Formula & Space group & Method & Remark & Energy relative to the composition-weighted average of BP and BAs in their P63mc forms [meV atom⁻¹] \\
\hline
B4AsP3 & P63mc & HSE & doubtful: it includes the strain energy of another functional's geometry & 6.999 \\
B$_2$AsP & #26 & PBEsol+D3(BJ) & - & 7.089 \\